Dy2Cu(SO4)2(TeO3)2 in P-1, (001) surface, ending in Dy over O / r2SCAN (remark: 4f moments left out) / local magnetic moment of the topmost Cu atoms: 0.68 μB
VCoP in #62, (100) facet, V-terminated, with Co beneath / r2SCAN / local magnetic moment of the topmost V atoms: 1.87 μB
Co7Ni in #225, (110) facet, terminated by half a layer of Co, with Co3Ni beneath / r2SCAN / local magnetic moment of the topmost Co atoms: 2.05 μB / local magnetic moment of the topmost Ni atoms: 0.83 μB
TbFeO3 in Pnma, (001) surface, ending in 2 O over O / r2SCAN+U (remark: 4f moments left out) / local magnetic moment of the topmost Fe atoms: 3.79 μB
Co4Ni3 in #71, (017) facet, Co4Ni3-terminated, with Co4Ni3 beneath / r2SCAN / local magnetic moment of the topmost Co atoms: 2.04 μB / local magnetic moment of the topmost Ni atoms: 0.81 μB
RbYbS2 in #166, (10-14) facet, S-terminated, with RbYb beneath / r2SCAN+rVV10 / local magnetic moment of the topmost Yb atoms: 0.74 μB
Ni3Pt in #139, (101) facet, terminated by half a layer of Ni, with Ni and Pt beneath / r2SCAN / local magnetic moment of the topmost Ni atoms: 0.96 μB / local magnetic moment of the topmost Pt atoms: 0.36 μB
double perovskite Nd2CoMnO6, (10-1) facet, O-terminated, with O and O beneath / r2SCAN+U (remark: 4f moments left out) / local magnetic moment of the topmost Co atoms: 2.47 μB / local magnetic moment of the topmost Mn atoms: 2.69 μB
GdAlO3 in #167, (10-14) facet, O-terminated, with GdAlO beneath / r2SCAN / local magnetic moment of the topmost Gd atoms: 6.83 μB
BiAlIrO6 in P-31c, (10-10) surface, ending in half a plane of Bi2O4 over AlIr / r2SCAN / local magnetic moment of the topmost Ir atoms: 0.24 μB
L21 Pd2MnGe, (110) facet, Pd2MnGe-terminated, with Pd2MnGe beneath / r2SCAN / local magnetic moment of the topmost Mn atoms: 4.34 μB
La2NiScO6 in #14, (10-1) facet, O-terminated, with O and O beneath / r2SCAN+U / local magnetic moment of the topmost Ni atoms: 0.98 μB
Ca6FeN5 in #193, (11-22) facet, terminated by N (out of Ca2N), with N, half a layer of Fe, Ca, 2 Ca, 2 Ca (out of Ca2N) and N beneath / r2SCAN / local magnetic moment of the topmost Fe atoms: 0.77 μB
La2FeAlO6 in R-3, (10-11) surface, ending in O over half a plane of Al and LaO / r2SCAN+U / local magnetic moment of the topmost Fe atoms: 3.84 μB
Ca3Ru2O7 in #13, (010) facet, terminated by 2 O, with O beneath / r2SCAN / local magnetic moment of the topmost Ru atoms: 1.09 μB
tetragonal MnFeAs, (110) facet, terminated by half a layer of Fe, with MnAs beneath / r2SCAN / local magnetic moment of the topmost Fe atoms: 2.78 μB / local magnetic moment of the topmost Mn atoms: 3.99 μB
BaCuSi2O6 in #139, (001) facet, terminated by half a layer of Ba, with CuO4 beneath / r2SCAN / local magnetic moment of the topmost Cu atoms: 0.68 μB
LaFe2AsN in #63, (001) facet, terminated by half a layer of LaAs, with Fe beneath / r2SCAN / local magnetic moment of the topmost Fe atoms: 2.81 μB
rocksalt CrN, (111) facet, terminated by half a layer of Cr, with N beneath / r2SCAN / local magnetic moment of the topmost Cr atoms: 1.94 μB
alpha-VO(SO4), (001) facet, O-terminated, with 4 O beneath / r2SCAN+U+rVV10 / local magnetic moment of the topmost V atoms: 0.72 μB
Co3SnB in #221, (110) facet, terminated by half a layer of Co, with CoSnB beneath / r2SCAN / local magnetic moment of the topmost Co atoms: 1.69 μB
D019 Fe3Sn in #194, (0001) facet, Fe3Sn-terminated, with Fe3Sn beneath / r2SCAN / local magnetic moment of the topmost Fe atoms: 2.98 μB
PbYb2S4 in #62, (001) facet, Pb-terminated, with S, S and 2 Yb beneath / r2SCAN+rVV10 / local magnetic moment of the topmost Yb atoms: 0.33 μB
FeI2 in #12, (001) facet, I-terminated, with Fe beneath / r2SCAN+U+rVV10 / local magnetic moment of the topmost Fe atoms: 3.63 μB
cubic perovskite BaMoO3 in Pm-3m, (111) surface, ending in half a plane of Mo over BaO3 / r2SCAN / local magnetic moment of the topmost Mo atoms: 1.26 μB
SrMgCoF6 in #163, (10-10) facet, terminated by half a layer of Sr2F4, with MgCo beneath / r2SCAN+U / local magnetic moment of the topmost Co atoms: 2.55 μB
BaCaFeF7 in #13, (001) facet, terminated by 3 F, with Ba beneath / r2SCAN+U / local magnetic moment of the topmost Fe atoms: 4.00 μB
Fe(BF4)F in #15, (110) facet, F-terminated, with BF beneath / r2SCAN+U / local magnetic moment of the topmost Fe atoms: 3.38 μB
MnSiO3 in #60, (110) facet, O-terminated, with Mn beneath / r2SCAN+U / local magnetic moment of the topmost Mn atoms: 4.03 μB
ReOF4 in #15, (001) facet, O-terminated, with F and ReF2 beneath / r2SCAN+rVV10 / local magnetic moment of the topmost Re atoms: 0.34 μB
ZnMnSi2O6 in #15, (110) facet, O-terminated, with Mn beneath / r2SCAN+U / local magnetic moment of the topmost Mn atoms: 4.02 μB
MnNb3S6 in #182, (10-10) facet, terminated by half a layer of Nb2S4, with MnNb2S4 beneath / r2SCAN / local magnetic moment of the topmost Mn atoms: 4.00 μB